Simulation summary

When silicon replacing arsenic (Si_As) in NiAs-type aluminum arsenide (1 in 36) is calculated with DFT-LDA (remark: doubtful: it includes the strain energy of another functional's geometry), the substitution energy is 1.37 eV. When Ta substituting for Nb (site 1 of 2) in HfNb3C4 [Cmmm] (1 in 12) is calculated with r2SCAN+D3(BJ), the substitution energy is -0.18 eV. When phosphorus replacing nitrogen (P_N) in NTaTi [#156] (1 in 9) is calculated with r²SCAN, the substitution energy is 3.37 eV. When sulfur replacing tellurium (S_Te) in BrSbTe [#156] (1 in 9) is calculated with r2SCAN+rVV10 (remark: doubtful: it includes the strain energy of another functional's geometry), the substitution energy is -0.09 eV. We ran r2SCAN+SOC on In substituting for Ga in La3Ga4Cl [I4/mcm] (1 in 16) and found that its substitution energy is 0.28 eV. We ran r2SCAN+rVV10 on arsenic replacing sulfur (As_S) (site 2 of 3) in NbS3Te3W2 [#8] (1 in 9) and found that its substitution energy is 1.80 eV. We ran r²SCAN on Ni substituting for Ir (next to 10 Ir and 2 Ti) in TiIr7 [Fm-3m] (1 in 28) and found that its substitution energy is 0.30 eV. When bismuth replacing antimony (Bi_Sb) in S4SbSc6 [#11] (1 in 4) is calculated with GGA-PBEsol, the substitution energy is 0.63 eV. When silicon replacing tin (Si_Sn) in Ag2Sn [#12] (1 in 12) is calculated with DFT-LDA (remark: doubtful: it includes the strain energy of another functional's geometry), the substitution energy is 0.60 eV. We ran r²SCAN on indium replacing gold (In_Au) in Ag3Au [#139] (1 in 8) (remark: doubtful) and found that its substitution energy is -0.06 eV. When bismuth replacing indium (Bi_In) in monoclinic indium niobate (1 in 4) is calculated with HSE, the substitution energy is 1.60 eV. We ran MACE-MPA-0 (machine-learned potential) on Ni substituting for Cu (site 1 of 3) in Cu5In [Cmmm] (1 in 30) and found that its substitution energy is -0.18 eV. We ran r²SCAN on lead replacing silicon (Pb_Si) in dihafnium silicide [#140] (1 in 8) and found that its substitution energy is 2.64 eV. When cadmium replacing magnesium (Cd_Mg) in MgCu4Sn-type LaMgNi4 (1 in 4) is calculated with SCAN (remark: doubtful: it includes the strain energy of another functional's geometry), the substitution energy is 0.32 eV. When germanium replacing arsenic (Ge_As) in AsGaPt5 [#123] (1 in 4) is calculated with BEEF-vdW (remark: doubtful: it includes the strain energy of another functional's geometry), the substitution energy is -0.52 eV. When sulfur replacing tellurium (S_Te) in Pt2Se4Te2V [#12] (1 in 6) is calculated with r²SCAN (remark: doubtful: it includes the strain energy of another functional's geometry), the substitution energy is -0.37 eV.